We ran r2SCAN on Ta2MoCo8Ni [P3m1] and found that its cell volume per atom is 12.3 Å³ per atom.
We ran HSE06 on Be3Cd5S7Te [Cm] (-2% strain applied along the [010] axis) and found that its cell volume per atom is 21.5 Å³ per atom.
We ran rev-vdW-DF2 on Ga2TeS [P-3m1] (+1.6% uniaxial strain along [1-100]) and found that its cell volume per atom is 26.4 Å³ per atom.
When CsMnO6Os [P-31m] is calculated with PBEsol, the cell volume per atom is 16.3 Å³ per atom.